First-principles data

With LAK on r2SCAN geometries, we obtain for an In atom (bonded to 4 O and 1 H; to 5 O without the defect; 1.89 Å from the defect) at interstitial H (charge -1; as H on metal; nearest metals Zn at 1.7 Å, In at 1.9 Å, Zn at 2.7 Å, In at 2.9 Å and Ga at 3.3 Å) in amorphous InGaZnO₄ (a-InGaZnO₄) (remark: such values missed their lab check, which had only other elements; a learned potential made the glass; usually not the lowest form at this charge; includes a lasting rearrangement of the glass) a QCC C_Q for In-115 of 242 MHz.